formula & space group & case & functional & remark & result \\
\hline
baddeleyite-type hafnium dioxide & - & pair made of N at the O position and a Cu interstitial, charge state 0, at the O site coordinated by 4 Hf at 2.14–2.25 Å & r²SCAN & - & Bader charge of O (one atom 2.9 Å from the defect's centre) -1.30 e; Bader charge of Hf (one atom 3.1 Å from the defect's centre) 2.63 e; Bader charge of O (one atom 3.3 Å from the defect's centre) -1.29 e; Bader charge of O (one atom 3.4 Å from the defect's centre) -1.35 e; Bader charge of O (one atom 3.5 Å from the defect's centre) -1.35 e; Bader charge of Hf (one atom 3.6 Å from the defect's centre) 2.62 e \\
silanol-terminated SiO2 (α-cristobalite, (101) face) with 4.9 single ≡Si–OH sites per nm² & - & O atom (in C4H10GaO3; bonded to O and Ga; accepting an H bond from O) of the adsorbed product of the step O-GaEt2* + O3 → O-GaEt(OOOEt)* (earlier: GaEt3 binds at O-H and loses Et as C2H6), adsorbed at a surface density of 0.61 × 10¹⁴ per cm² & r2SCAN on r2SCAN+rVV10 geometries & the product may have lower forms & Bader charge of O (ground state) -0.66 e; Bader charge of O (with the core hole, counting its charge) -0.38 e; adsorbate's gain of Bader electrons with the core hole (which overstates the charge transfer) 0.14 \\
monoclinic zirconium oxide & P2_1/c, No. 14 & Li at the Zr position, charge -1, atom: O with 1 O at 1.49 Å, 1 Li at 2.08 Å and 1 Zr at 2.17 Å, 2.1 Å from the defect & r²SCAN & - & Bader charge of O (ground state) -0.71 e; change in the Bader charge of O (from the perfect crystal) 0.59 e \\